Computed values

According to r2SCAN+rVV10, RhTe(10-11) on top of triclinic HfZrO4(001) [baddeleyite (001)] has a shortest distance across of 2.20 Å and an interface dipole of 0.07 eV.
At the r2SCAN+rVV10 level, Pd4S(001) on top of t-ZrO2(001) shows a shortest distance across of 2.13 Å and an interface dipole of -0.21 eV.